DFT results

ordered Ge1.5Si1.5N4 (Pm, No. 6), aluminum atom occupying a germanium lattice site (Al_Ge) (site 3 of 3), 1 in every 6 substituted by WC (remark: doubtful: it includes the strain energy of another functional's geometry) -> substitution energy -1.43 eV
TlGa3Ge4Te4 (Cm, No. 8), 2D form, 1 layer thick by PBEsol+D3 (remark: doubtful) -> electron affinity 4.28 eV
GeBiSbTe4 (R3m, No. 160), 2D form, 1 layer thick by rev-vdW-DF2 -> calculated lowest direct band-gap energy E_dir 0.589 eV [expt.: bulk GeBiSbTe4 (trigonal, R-3m): band gap 0.2 eV]
hexagonal tungsten mononitride (P-6m2, No. 187), (11-20) facet, slab thickness = 7.2 Å by DFT (PBE) -> DOS(EF) 0.680 states/eV per atom